{"formula": "TlMnAsI6(11-20) surface", "sg": "P312", "case": "3.7 Å film", "xc": "HSE06", "magnetic moment per atom [Bohr magnetons per atom]": 0.6}
{"formula": "CuAl2-type dichromium boride", "xc": "PBEsol+DMFT", "maximum long-time d-shell magnetic moment in the paramagnetic phase [Bohr magnetons]": 0.198, "largest instantaneous d-shell magnetic moment [Bohr magnetons]": 1.911, "m*/m_band": 1.250}
{"formula": "orthorhombic stannous sulfide", "sg": "Pnma", "xc": "HSE06", "calculated width of the largest electronic gap close to E_F [eV]": 1.343, "calculated highest occupied to lowest unoccupied eigenvalue gap [eV]": 1.343, "expt.": "band gap 1.08 eV (orthorhombic)"}
{"formula": "Ti4Ir3(010) surface", "sg": "P-1", "case": "11.5 Å film", "xc": "r2SCAN", "electronic DOS in a window of about ±0.2 eV centered on the Fermi energy [states/eV per atom]": 0.800}
{"formula": "ordered GeSe0.5Te0.5(010) surface", "sg": "Cm", "case": "4.0 Å film", "xc": "GW (G0W0@PBE)", "calculated min. direct gap [eV]": 1.921}
{"formula": "RbSr2TaO5(100) surface", "sg": "Immm", "case": "8.0 Å film", "xc": "r2SCAN", "electron affinity χ [eV]": 0.8}
{"formula": "Sb2Se2Te", "sg": "R-3m", "xc": "PBE0", "calculated width of the largest electronic gap close to E_F [eV]": 1.393, "calculated highest occupied to lowest unoccupied eigenvalue gap [eV]": 1.393}
{"formula": "MgLa2Al(110) surface", "sg": "P4/mmm", "case": "10.7 Å film", "xc": "r2SCAN+D3(BJ)-ATM", "remark": "doubtful: the cells may differ in a second way, such as a distortion that only some of them made, so their differences needn't come from the stated change", "electronic DOS in a window of about ±0.2 eV centered on the Fermi energy [states/eV per atom]": 1.044}
{"formula": "Sr3TiO5", "sg": "I4/mcm", "case": "Zr(Ti), 1 in 4", "xc": "r2SCAN+D3(BJ)", "calculated width of the largest electronic gap close to E_F [eV]": 3.372, "calculated highest occupied to lowest unoccupied eigenvalue gap [eV]": 3.372}
{"formula": "CsNaPo(100) surface", "sg": "P4/nmm", "case": "13.4 Å film", "xc": "HSE06", "average nearest-neighbour interatomic distance [Å]": 3.381, "z_max − z_min of the slab's atomic positions [Å]": 10.81, "minimum distance between any two atoms [Å]": 3.062}
{"formula": "karrooite (magnesium dititanate)", "sg": "Cmcm", "case": "substitutional vanadium impurity at the Mg site, 1 in 6", "xc": "r2SCAN", "ΔE_sub [eV]": 1.4}
{"formula": "NaTaOCl4", "sg": "C2/m", "case": "sheet, 1 layer", "xc": "MVS", "ionization potential [eV]": 8.6}
{"formula": "Nb3In(110) surface", "sg": "P4/mmm", "case": "9.6 Å film", "xc": "r2SCAN+SOC", "surface energy γ [J m⁻²]": 1.9}
{"formula": "IrCo(11-20) surface", "sg": "P-6m2", "case": "5.3 Å film", "xc": "PBEsol+SOC", "electronic DOS in a window of about ±0.2 eV centered on the Fermi energy [states/eV per atom]": 1.445, "maximum spin magnetic moment on a single atom [Bohr magnetons]": 1.822, "maximum absolute local orbital moment [Bohr magnetons]": 0.135}
{"formula": "UIr2Si2(100) surface", "sg": "P4/nmm", "case": "4.1 Å film", "xc": "rVV10", "remark": "not the ground state; doubtful: it includes the strain energy of another functional's geometry", "surface energy γ [J m⁻²]": 1.9}
{"formula": "In6GaP5As2", "sg": "Cm", "case": "Sb(As) (site 1 of 2), 1 in 6", "xc": "SOGGA11", "remark": "doubtful: it includes the strain energy of another functional's geometry", "ΔE_sub [eV]": 0.7}
{"formula": "Hf3RuZn2(110) surface", "sg": "P4/mmm", "case": "9.1 Å film", "xc": "r2SCAN+SOC", "electronic DOS in a window of about ±0.2 eV centered on the Fermi energy [states/eV per atom]": 0.718}
{"formula": "CaCoC", "sg": "P4/nmm", "xc": "PBEsol+DMFT", "maximum long-time d-shell magnetic moment in the paramagnetic phase [Bohr magnetons]": 0.060, "largest instantaneous d-shell magnetic moment [Bohr magnetons]": 1.424, "m*/m_band": 1.103}
{"formula": "CaZnP(001) surface", "sg": "C2/m", "case": "18.8 Å film", "xc": "r2SCAN-L", "electron affinity χ [eV]": 1.9}
{"formula": "Ti3Pd5", "sg": "P4/mmm", "case": "Be(Pd) (next to 2 Pd and 8 Ti), 20% Be", "xc": "HSE06", "electronic DOS in a window of about ±0.4 eV centered on the Fermi energy [states/eV per atom]": 0.368}
{"formula": "Fe6ZrGe4(0001) surface", "sg": "R-3m", "case": "19.7 Å film", "xc": "PBEsol", "remark": "not the ground state", "vacuum work function [eV]": 5.0}
{"formula": "Cs2Rb2HgBi2(11-20) surface", "sg": "R-3m", "case": "15.9 Å film", "xc": "LDA", "electron affinity χ [eV]": 2.7}
{"formula": "Sr3BeN2O", "sg": "P4/mmm", "xc": "PBEsol", "calculated width of the largest electronic gap close to E_F [eV]": 1.016, "calculated highest occupied to lowest unoccupied eigenvalue gap [eV]": 1.016}
{"formula": "HfV2Ga4", "sg": "I4/mmm", "case": "neutral vanadium-on-Hf antisite, 28-atom cell", "xc": "r2SCAN", "mean radial shift ⟨Δr⟩ of the defect's first neighbours (negative if inward) [Å]": -0.087, "maximum host-atom displacement [Å]": 0.087}
{"formula": "vacancy-ordered double perovskite cesium hexabromotellurate(IV)", "case": "I(Br), 1 in 24", "xc": "r2SCAN", "ΔE_sub [eV]": 0.5}
{"formula": "MgTl2SiSe4", "sg": "I-42m", "case": "(100) surface, 4.0 Å film", "xc": "TASK", "electron affinity χ [eV]": 4.2}
{"formula": "AgCu2BiF8", "sg": "I-4", "case": "Vac(Cu)⁰ (site 1 of 2), 24-atom cell, from the pure elements", "xc": "PBEsol", "remark": "doubtful: the cell isn't fully relaxed", "defect formation enthalpy ΔH_f [eV]": 2.2}
{"formula": "Zr2Pt2GaBi(110) surface", "sg": "I-42d", "case": "11.2 Å film", "xc": "r2SCAN", "electron affinity χ [eV]": 3.9}
{"formula": "Zr2CoGa", "sg": "P21/m", "case": "(010) surface, 11.3 Å film", "xc": "HSE06", "remark": "doubtful: it includes the strain energy of another functional's geometry", "surface energy γ [J m⁻²]": 1.8}
{"formula": "Al2TeSe4(100) surface", "sg": "I4/m", "case": "11.2 Å film", "xc": "r2SCAN+D4", "remark": "doubtful: it includes the strain energy of another functional's geometry", "surface energy γ [J m⁻²]": 0.3}
{"formula": "Sc3Pt4In(10-10) surface", "sg": "R-3m", "case": "6.6 Å film", "xc": "vdW-DF3-opt2", "electronic DOS in a window of about ±0.2 eV centered on the Fermi energy [states/eV per atom]": 0.626}
{"formula": "Y3GaSe4S2", "sg": "P1", "xc": "r2SCAN", "mixing enthalpy with respect to Cmc21 Y3GaS6 and Cmc21 Y3GaSe6 [meV per atom]": 6.099}